Calculated properties

compound  symmetry  system  method  result
wurtzite AlN  P63mc  B on Al's site next to Si on Al's site, charge 0, spin 1/2, about C1 symmetry, nucleus: Al with 4 N at 1.89 to 1.92 Å, 3.11 Å from the atom with the most spin  PBEsol on HSE06 geometries  quadrupole coupling constant C$_{Q}$(²⁷Al) 1.95 MHz; ∫(ρ↑ − ρ↓) dV over the atom's Voronoi cell 0.015 electrons
α-Al$_{2}$O$_{3}$  -  complex of Al-site C and Al-site C, charge +3, spin 1/2, about C1 symmetry, nucleus: Al with 6 O at 1.83 to 2.00 Å, 1.89 Å from the atom with the most spin  HSE  quadrupole coupling constant C$_{Q}$(²⁷Al) -2.43 MHz; η$_{Q}$ 0.65; ∫(ρ↑ − ρ↓) dV over the atom's Voronoi cell -0.008 electrons; site-projected net spin of s character (PAW sphere) -0.003 electrons; local p-channel spin population (PAW-sphere projection) -0.005 electrons; atomic d spin population ρ$_{d}$ (PAW sphere) -0.002 electrons